Computed values

compound, system, theory, remark, reaction energy per newly adsorbed molecule as the surface density rises from 0 to 0.7 molecules/nm² [eV], reaction energy per newly adsorbed molecule as the surface density rises from 0.7 to 1.3 molecules/nm² [eV], reaction energy per newly adsorbed molecule as the surface density rises from 1.3 to 2 molecules/nm² [eV], reaction energy per newly adsorbed molecule as the surface density rises from 2 to 2.7 molecules/nm² [eV], reaction energy per newly adsorbed molecule as the surface density rises from 2.7 to 3.4 molecules/nm² [eV]
clean tungsten (110) surface, "inhibitor layer of C6H6 (bound by C6H6 → C6H5* + ½ H2), 1.48 nm² supercell", optB88-vdW//r²SCAN+rVV10, r2SCAN+rVV10 missed its lab check on layers' densities and losses, -1.59, -1.60, -1.66, -0.35, 0.35